| crystal | space group | theory | result |
|---|---|---|---|
| PtCuGa | No. 12 | DFT-r2SCAN | quadrupole coupling size (Ga) 26.5 MHz; highest NQR line (Ga) 13.4 MHz |
| Nd2B5 | No. 15 | DFT-r2SCAN | elastic constant (C11) 233 GPa; elastic constant (C12) 29.8 GPa; elastic constant (C13) 70.5 GPa; elastic constant (C22) 299 GPa; elastic constant (C23) 41.2 GPa; elastic constant (C33) 272 GPa |
| Y4Ru2In5 | No. 10 | DFT-r2SCAN | resistivity times mean free path along worst axis 27.7 ×10⁻¹⁶ Ω m² |
| Zr4C2AsS | P-6m2 | DFT-r2SCAN | shear modulus 113 GPa; Young's modulus 278 GPa; Poisson ratio 0.23; density 6.44 g/cm³; hydrostatic bulk modulus 171 GPa; universal anisotropy index 0.17 |